{"compound": "In6Ag4Rb", "space_group": "P-6m2, No. 187", "method": "r2SCAN", "electronic density of states near the Fermi level (within about 0.4 eV) [states/eV per atom]": 0.305}
{"compound": "ZrSnGe2", "space_group": "P3m1, No. 156", "method": "PET-OMAD-S (machine-learned potential)", "heat of formation [eV atom⁻¹]": -0.09}